Formula & Theory & Result \\
\hline
Ru$_{7}$B$_{3}$(0001)/CaF$_{2}$(111) interface & r2SCAN+rVV10 & shortest nearest-neighbour distance across the interface 2.16 angstrom; interface dipole barrier 0.913 eV \\
Zr(0001)/InP(111)A interface, coincidence cell 3 & r2SCAN+rVV10 & shortest nearest-neighbour distance across the interface 2.49 angstrom; interface dipole barrier 0.183 eV \\
YZn(110)/HoNiSb(110) interface & r2SCAN+rVV10 & shortest nearest-neighbour distance across the interface 2.49 angstrom; interface dipole barrier 0.106 eV \\
R-3m RbSmSe2(10-14) on Pn-3m Cu2O(110) & r2SCAN+rVV10 & shortest nearest-neighbour distance across the interface 2.21 angstrom; interface dipole barrier -0.480 eV \\
FeAl$_{6}$(001)/rhombohedral MoS$_{2}$(0001) interface & r2SCAN+rVV10 & shortest nearest-neighbour distance across the interface 2.40 angstrom; interface dipole barrier -0.375 eV \\
PtGe$_{2}$(010)/InGaO$_{3}$(11$\bar{2}$0) interface & r2SCAN+rVV10 & shortest nearest-neighbour distance across the interface 1.86 angstrom; interface dipole barrier 0.842 eV \\
SrTa$_{4}$O$_{11}$(11$\bar{2}$0)/CaCrO$_{4}$(110) interface & r2SCAN+rVV10 & shortest nearest-neighbour distance across the interface 2.04 angstrom \\
Co$_{2}$Si(100)/Ca$_{2}$ZnN$_{2}$(001) interface & r2SCAN+rVV10 & shortest nearest-neighbour distance across the interface 1.81 angstrom; interface dipole barrier 2.83 eV \\
R-3m PdCoO2(01-12) on Fm-3m RbH(100) & r2SCAN+rVV10 & shortest nearest-neighbour distance across the interface 1.52 angstrom; interface dipole barrier 2.56 eV \\
NbP(101)/RuP$_{2}$(001) interface & r2SCAN+rVV10 & shortest nearest-neighbour distance across the interface 2.24 angstrom; interface dipole barrier -0.455 eV \\
RuO$_{2}$(100)/AlP(110) interface & r2SCAN+rVV10 & shortest nearest-neighbour distance across the interface 1.66 angstrom; interface dipole barrier 0.592 eV \\
TbAs(100)/SnF$_{3}$(100) interface & r2SCAN+rVV10 & shortest nearest-neighbour distance across the interface 2.21 angstrom; interface dipole barrier -1.59 eV \\
K(100)/rhombohedral LaAlO$_{3}$(01$\bar{1}$2) interface, coincidence cell 3 & r2SCAN+rVV10 & shortest nearest-neighbour distance across the interface 2.69 angstrom \\
MgO(100)/SiC(100) [F$\bar{4}$3m] interface, coincidence cell 2 & r2SCAN+rVV10 & shortest nearest-neighbour distance across the interface 1.75 angstrom; interface dipole barrier -3.52 eV \\
PtSn(10$\bar{1}$0)/BaS$_{3}$(100) interface & r2SCAN+rVV10 & shortest nearest-neighbour distance across the interface 2.48 angstrom; interface dipole barrier 0.476 eV \\
FeAl$_{6}$(100)/Ba$_{2}$SnO$_{4}$(001) interface & r2SCAN+rVV10 & shortest nearest-neighbour distance across the interface 1.87 angstrom; interface dipole barrier 3.32 eV \\